Calculated properties

crystal; symmetry; system; method; defect formation energy [eV]
Y₂Sc₃N₅; I4/mmm, #139; Va_N⁰ center (next to 1 Sc and 5 Y), 50-site supercell, all Δμ = 0 relative to the elemental phases; PET-OMat-S+D3(BJ) (machine-learned potential); 3.46
NiIrAs; P4/nmm, #129; Ir_As⁰ center, 24-site supercell, all Δμ = 0 relative to the elemental phases; PBEsol; 3.12